DFT results

When monoclinic Cd3Li2MgSc2Te8 (C2) is calculated with DFT (LDA) (remark: doubtful), the directionally averaged hole effective mass (harmonic mean) is 0.823 m₀.
We ran rVV10 on a sheet of SnSSe (C2/m) (1 layer) and found that its directionally averaged hole effective mass (harmonic mean) is 0.420 m₀.
When orthorhombic ClGeI3Rb2 (Immm) is calculated with DFT-PBEsol, the directionally averaged hole effective mass (harmonic mean) is 0.121 m₀, the G_Hill is 6.60 GPa, the Young's modulus (Voigt–Reuss–Hill average) is 17.50 GPa, the highest Γ-point phonon frequency of the simulation cell is 115.9 cm⁻¹, the isotropic Poisson ratio (VRH) is 0.326 and the longitudinal acoustic velocity (polycrystalline average) is 2.531 km s⁻¹.
We ran DFT (r2SCAN) on Sr2YSbO6 (R-3) and found that its directionally averaged hole effective mass (harmonic mean) is 3.193 m₀.
When orthorhombic Ca3Ga3HfIr3Ti2 (Imm2) is calculated with hybrid DFT (HSE06), the directionally averaged hole effective mass (harmonic mean) is 0.768 m₀, the G_Hill is 54.25 GPa, the Young's modulus (Voigt–Reuss–Hill average) is 143.5 GPa, the mixing energy relative to CaTiIrGa and CaHfIrGa in the F-43m structure is 0.054 meV/atom, the isotropic Poisson ratio (VRH) is 0.322 and the longitudinal acoustic velocity (polycrystalline average) is 4.630 km s⁻¹.
We ran r²SCAN+rVV10 on trigonal GeI2La2 (P-3m1) (remark: doubtful) and found that its directionally averaged hole effective mass (harmonic mean) is 0.931 m₀.
We ran DFT-PBEsol on orthorhombic Cl2CuLi4N (Immm) and found that its directionally averaged hole effective mass (harmonic mean) is 1.020 m₀, its G_Hill is 22.88 GPa, its Young's modulus (Voigt–Reuss–Hill average) is 57.80 GPa, its isotropic Poisson ratio (VRH) is 0.263 and its longitudinal acoustic velocity (polycrystalline average) is 5.459 km s⁻¹.
We ran TASK on zinc-blende beryllium polonide and found that its directionally averaged hole effective mass (harmonic mean) is 0.213 m₀.
We ran DFT-PBEsol on trigonal In2N3Sc (P3m1) (remark: doubtful) and found that its directionally averaged hole effective mass (harmonic mean) is 0.711 m₀.
When triclinic CsK2PdPtRbTe4 (P1) is calculated with DFT-PBEsol, the directionally averaged hole effective mass (harmonic mean) is 0.600 m₀ and the mixing energy relative to CsRbK2Pt2Te4 and CsRbK2Pd2Te4 in the C2 structure is 1.553 meV/atom.
We ran DFT (LDA) on trigonal Cu3S5Sc3Se (P31m) and found that its directionally averaged hole effective mass (harmonic mean) is 0.504 m₀.
When tetragonal As2Ga4PSb (I-4) is calculated with SCAN, the directionally averaged hole effective mass (harmonic mean) is 0.097 m₀.